[PBEsol on HSE06 geometries] HfO2 in Pca21, C on O's site next to F on O's site, charge 0, spin 1/2, on the O site with 3 Hf at a mean 2.10 Å and the O site with 4 Hf at a mean 2.18 Å, about C1 symmetry, nucleus: O with 4 Hf at 2.12 to 2.25 Å, 2.56 Å from the atom with the most spin (remark: this charge is never the stable one; the electron may be partly the host's own): ¹⁷O A_iso = -24.2 MHz, ¹⁷O anisotropic hfi parameter (A∥ − a)/2 = -10.0 MHz, ¹⁷O quadrupolar coupling constant CQ = -1.12 MHz, site spin magnetisation (Voronoi-cell integration) = 0.067 electrons